DFT results

Within r2SCAN, Mn$_3$Co$_8$Si$_5$ [Pm$\bar{3}$m] is found to have a number of electrons in occupied 3d states per Mn atom of 5.8, a barycentre of the filled part of the Mn 3d band referenced to the Fermi energy of -2.67 eV, a number of electrons in occupied 3d states per Co atom of 8.0, a barycentre of the filled part of the Co 3d band referenced to the Fermi energy of -2.40 eV, a number of electrons in occupied 3p states per Si atom of 3.1 and a barycentre of the filled part of the Si 3p band referenced to the Fermi energy of -5.10 eV. Within r2SCAN, skutterudite PrRu4As12 is found to have a number of electrons in occupied 5d states per Pr atom of 2.1, a barycentre of the filled part of the Pr 5d band referenced to the Fermi energy of -3.32 eV, a number of electrons in occupied 4d states per Ru atom of 7.4, a barycentre of the filled part of the Ru 4d band referenced to the Fermi energy of -2.09 eV, a number of electrons in occupied 4s states per As atom of 1.6 and a barycentre of the filled part of the As 4s band referenced to the Fermi energy of -10.79 eV. Ba$_2$MgPt$_4$Sb$_3$ [P$\bar{4}$m2] was studied in r2SCAN, where its number of electrons in occupied 5p states per Sb atom equals 3.8 and its barycentre of the filled part of the Sb 5p band referenced to the Fermi energy equals -3.71 eV. IrCu$_2$Zn [P4/mmm] was studied in r2SCAN, where its number of electrons in occupied 5d states per Ir atom equals 8.5, its barycentre of the filled part of the Ir 5d band referenced to the Fermi energy equals -2.52 eV, its number of electrons in occupied 3d states per Cu atom equals 9.7, its barycentre of the filled part of the Cu 3d band referenced to the Fermi energy equals -2.81 eV, its number of electrons in occupied 3d states per Zn atom equals 10 and its barycentre of the filled part of the Zn 3d band referenced to the Fermi energy equals -7.28 eV. ZrNiPtZn [I$\bar{4}$m2] was studied in r2SCAN, where its number of electrons in occupied 3d states per Zn atom equals 9.9 and its barycentre of the filled part of the Zn 3d band referenced to the Fermi energy equals -7.58 eV. Ru$_3$Ir$_7$ [C2/m] was studied in r2SCAN, where its number of electrons in occupied 4d states per Ru atom equals 7.2, its barycentre of the filled part of the Ru 4d band referenced to the Fermi energy equals -3.32 eV, its number of electrons in occupied 5d states per Ir atom equals 7.8 and its barycentre of the filled part of the Ir 5d band referenced to the Fermi energy equals -3.95 eV. Within r2SCAN, strontium cerium copper selenide (Sr2CeCu2Se5) [C2/m] is found to have a number of electrons in occupied 5d states per Ce atom of 2.2, a number of electrons in occupied 4f states per Ce atom of 1.1, a cerium 4f band centre (filled states only, valence band top at zero) of -1.06 eV, a number of electrons in occupied 3d states per Cu atom of 9.7, a copper 3d band centre (filled states only, valence band top at zero) of -2.02 eV and a number of electrons in occupied 4p states per Se atom of 4.9. Within r2SCAN, Ba2Mg7H18 [P-1] is found to have a number of electrons in occupied 5p states per Ba atom of 6.0, a barium 5p band centre (filled states only, valence band top at zero) of -11.44 eV, a number of electrons in occupied 1s states per H atom of 1.7 and a hydrogen 1s band centre (filled states only, valence band top at zero) of -1.77 eV.